Computed values

Sr₃DyRhO₆ in R3̄c
functional: DFT (r2SCAN)
field gradient Vzz (Sr): 4.44 ×10²¹ V/m²
field gradient's asymmetry (Sr): 0.48
quadrupole coupling size (Sr): 32.7 MHz
highest NQR line (Sr): 5.35 MHz
field gradient Vzz (Rh): 3.13 ×10²¹ V/m²
field gradient's asymmetry (Rh): 0.00

BaLaMg₄Pt₂ in Amm2
functional: DFT (r2SCAN)
quadrupole coupling size (La): 48.9 MHz
highest NQR line (La): 10.4 MHz

YZr2Zn3 in P4/mmm
functional: DFT (r2SCAN)
unscreened plasma energy of free electrons: 2.82 eV
least unscreened plasma energy over polarisations: 2.51 eV
lowest plasmon: 14.39 eV
sunlight absorbed by an opaque piece: 47 %
daylight through a 10 nm film: 20 %
width of hyperbolic range: 0.00 eV

CaIrZnGa in C2/m
functional: DFT (r2SCAN)
electrons per atom (filled shells, Ir 5d): 8.4
band centre from the Fermi level (filled shells, Ir 5d): -2.56 eV
electrons per atom (filled shells, Zn 3d): 10
band centre from the Fermi level (filled shells, Zn 3d): -7.30 eV
electrons per atom (filled shells, Ga 4s): 1.4
band centre from the Fermi level (filled shells, Ga 4s): -6.75 eV

CaIn₂Sb₂ in R3̄m
functional: r²SCAN+rVV10
nearest neighbours (In–In): 2.78 Å
nearest neighbours (In–Sb): 2.87 Å
nearest neighbours (Ca–Sb): 3.23 Å

TaSbF₁₀ in P1̄
functional: r²SCAN+rVV10
electron density of states mass: 1.3 m_e
effective density of conduction states at 300 K: 3.9e+19 per cm³
distance to the next conduction band: 0.29 eV
hole mass: 20 m_e
hole density of states mass: 14 m_e
effective density of valence states at 300 K: 1.3e+21 per cm³

C₃₀H₃₀N₆O₄ in P1̄
functional: r²SCAN+rVV10
electrons per atom (filled shells, N 2p): 3.5
band centre from the valence band top (filled shells, N 2p): -4.83 eV

NaBaAsF₆ in P312
functional: DFT (r2SCAN)
field gradient Vzz (Na): 0.47 ×10²¹ V/m²
field gradient's asymmetry (Na): 0.00
quadrupole coupling size (Na): 1.19 MHz
highest NQR line (Na): 0.594 MHz
field gradient Vzz (Ba): -3.87 ×10²¹ V/m²
field gradient's asymmetry (Ba): 0.00

PtCu₅Al₆ in Immm
functional: DFT (r2SCAN)
interband ε2 (3 eV): 14
interband ε2 (5 eV): 5.6

Nd₃Pt₂ in R3̄
functional: DFT (r2SCAN)
wavelength (dip in reflectance): 410 nm
reflectance (dip in reflectance): 37 %

LaMg₂GaSi in I4mm
functional: DFT (r2SCAN)
states at the Fermi level per eV per atom of its element (La 5d): 0.84
states at the Fermi level per eV per atom of its element (La 4f): 0.098
states at the Fermi level per eV per atom of its element (Ga 4s): 0.075
states at the Fermi level per eV per atom of its element (Ga 4p): 0.39
states at the Fermi level per eV per atom of its element (Si 3p): 0.23

CaMg₅Zn₂ in Immm
functional: DFT (r2SCAN)
bulk modulus: 40 GPa

C2H2Cl2Cu2N3 in Pnna
functional: r²SCAN+rVV10
effective density of valence states at 300 K: 1.6e+20 per cm³
distance to the next valence band of its spin: 0.00 eV
distance to the valence top of the other spin: 0.08 eV

OsBr₂F₂ in Cmmm
functional: r²SCAN+rVV10
energy of formation: -1.09 eV per atom

C₉H₁₆N₂O₃ in P1̄
functional: r²SCAN+rVV10
volume: 8.0 Å³ per atom

W3MoSe2S6 in P-6m2
functional: r²SCAN+rVV10 shifted to the HSE06 gap
refractive index at 589 nm (across c): 4.83
refractive index at 589 nm (along c): 3.14

HfPdAg in I4mm
functional: DFT (r2SCAN)
colour CIELAB (L*): 72
colour CIELAB (a*): -4
colour CIELAB (b*): 3
colour CIELAB (C*): 5

YMg₂Cu₂ in I4/mmm
functional: DFT (r2SCAN)
field gradient Vzz (Y): 4.96 ×10²¹ V/m²
field gradient's asymmetry (Y): 0.00
field gradient Vzz (Mg): -0.83 ×10²¹ V/m²
field gradient's asymmetry (Mg): 0.00
quadrupole coupling size (Mg): 4.00 MHz
highest NQR line (Mg): 1.20 MHz

KFe₃(HAsO₄)₂(AsO₄)₂ in C2/c
functional: r²SCAN+U
hole mass (at 7° from c): 9.1 m_e
hole mass (along b): 17 m_e
hole mass (at 7° from the normal to the bc plane): 49 m_e

SrCaNi₂In₄ in Amm2
functional: DFT (r2SCAN)
states at the Fermi level: 0.44 per eV per atom

VFeCo in I4mm
functional: DFT (r2SCAN)
reflectance (450 nm): 55 %
reflectance (550 nm): 51 %
reflectance (633 nm): 56 %
reflectance (650 nm): 55 %

BaLa₄S₅ in C2/m
functional: r²SCAN+rVV10
resistivity times mean free path along worst axis: 22.5 ×10⁻¹⁶ Ω m²

BaBiSb in P2₁/m
functional: r²SCAN+rVV10
elastic constant (C44): 21.5 GPa
elastic constant (C55): 19.2 GPa
elastic constant (C66): 29.1 GPa
elastic constant (C15): -3.9 GPa
elastic constant (C25): 0.6 GPa
elastic constant (C35): 0.5 GPa

CoPO₄·H₂O in C2/c
functional: r²SCAN+U
field gradient Vzz (Co): 11.1 ×10²¹ V/m²
field gradient's asymmetry (Co): 0.78
quadrupole coupling size (Co): 113 MHz
highest NQR line (Co): 22.6 MHz
field gradient Vzz (H): 2.42 ×10²¹ V/m²
field gradient's asymmetry (H): 0.07